{"compound": "Sr2PdO3 (001)", "space_group": "Immm", "system": "19.1 Å slab", "method": "DFT (PBE)", "computed smallest direct gap [eV]": 0.447}